GGA-PBEsol gives WTa₃Si₈ [Immm] a density of states within about 0.4 eV of the Fermi energy of 0.253 states/eV per atom. r2SCAN+rVV10 gives Mo₃NbS₈ [Imm2] (+1% biaxial strain in the (001) plane, other dimensions held) (remark: doubtful) a density of states within about 0.4 eV of the Fermi energy of 0.228 states/eV per atom. PBE+D3(BJ) gives ReMoW₂S₈ [Cm] (+1% biaxial strain in the (100) plane) a density of states within about 0.4 eV of the Fermi energy of 0.238 states/eV per atom, an energy relative to the unstrained structure of 2.360 meV atom⁻¹ and an average in-plane normal stress (+ tensile, − compressive) of 2.308 GPa. SCAN gives Ni₃CoSi₂ [Pmc2₁] (+3% shear strain between [100] and [010]) a density of states within about 0.4 eV of the Fermi energy of 0.488 states/eV per atom. r²SCAN predicts that TaNbN2 [P-62m] has a density of states within about 0.4 eV of the Fermi energy of 0.065 states/eV per atom. GGA-PBE predicts that NiPtGe [Pm] (-1.6% biaxial strain in the (010) plane) has a density of states within about 0.4 eV of the Fermi energy of 0.318 states/eV per atom, an energy relative to the unstrained structure of 2.350 meV atom⁻¹ and an average in-plane normal stress (+ tensile, − compressive) of -1.683 GPa. GGA-PBEsol gives LaMn4Al8 [I4/mmm] (-1.5% biaxial strain in the (001) plane) a density of states within about 0.4 eV of the Fermi energy of 0.715 states/eV per atom, a spin polarisation in the vicinity of the Fermi level of -15.49 %, a max. atomic spin moment m_s of 2.090 μB, an energy relative to the unstrained structure of 6.183 meV atom⁻¹ and an average in-plane normal stress (+ tensile, − compressive) of -4.202 GPa. r²SCAN predicts that AgMn₃N [P-4m2] has a density of states within about 0.4 eV of the Fermi energy of 0.505 states/eV per atom and a max. atomic spin moment m_s of 3.068 μB. Experiment gives AgMn3N (Pm-3m) an ordered moment of 3.1 μB (for Mn). PW91 gives ScRh6C2S2 [Pm] (+1% biaxial strain in the (100) plane) a density of states within about 0.4 eV of the Fermi energy of 0.590 states/eV per atom. GGA-PBE gives LiInPCl [P2/m] (at 3 GPa) (remark: doubtful) a density of states within about 0.4 eV of the Fermi energy of 0.191 states/eV per atom. GGA-PBE gives Co₃S₄ (cobalt(II,III) sulfide) [Fd-3m] (+1.6% uniaxial strain along [001]) a density of states within about 0.4 eV of the Fermi energy of 0.670 states/eV per atom, an energy relative to the unstrained structure of 1.454 meV atom⁻¹ and a uniaxial stress (tension positive) of 2.242 GPa. PW91 gives eta-Fe₅Si₃ (+2% biaxial strain in the (0001) plane) a density of states within about 0.4 eV of the Fermi energy of 0.918 states/eV per atom, a spin polarisation in the vicinity of the Fermi level of -44.67 % and a max. atomic spin moment m_s of 1.797 μB. As measured, unstrained Fe5Si3 (Mn5Si3 type, P63/mcm) has an ordered moment of 1.05 μB (for Fe, one of two inequivalent Fe sites). SCAN predicts that Al₆Ni₂NbTi₃ [P2/m] has a density of states within about 0.4 eV of the Fermi energy of 0.536 states/eV per atom. GGA-PBE predicts that SnHgNi₂ [P-3m1] has a density of states within about 0.4 eV of the Fermi energy of 0.625 states/eV per atom. r²SCAN predicts that MoW₂NbSe₈ [P-6m2] (-4.5% biaxial strain in the (0001) plane) has a density of states within about 0.4 eV of the Fermi energy of 0.245 states/eV per atom. GGA-PBEsol predicts that Ni₃PtSi₄ [Pmc2₁] has a density of states within about 0.4 eV of the Fermi energy of 0.294 states/eV per atom.